DFT results

Within DFT (LDA), a sheet of ordered WSe1.5Te0.5 in Pmn2_1 (N = 2 layers) (remark: doubtful) is found to have an ionization potential of 4.69 eV.
Within DFT (PBE), a neutral S-on-Se antisite in a sheet of Ga2SeS (48-atom cell) is found to have an electron affinity of 3.73 eV.